{"compound": "cubic MgTiF6", "space_group": "Fm-3m", "method": "HISS", "computed minimum direct band gap [eV]": 7.887}
{"compound": "orthorhombic InAl3Sb4", "space_group": "Amm2", "method": "DFT-r2SCAN", "density [g/cc]": 4.592, "average nearest-neighbor distance [Å]": 2.693, "unit-cell parameter a [Å]": 4.438, "cell length b [Å]": 8.874, "c lattice constant [Å]": 12.54, "mean distance d_avg of the 4 nearest atoms from the Sb site [Å]": 2.717}